DFT results

optB88-vdW predicts that Cs2ZnSnTeSe3 (Cm) (remark: doubtful) has an effective mass of electrons of 0.65 mₑ.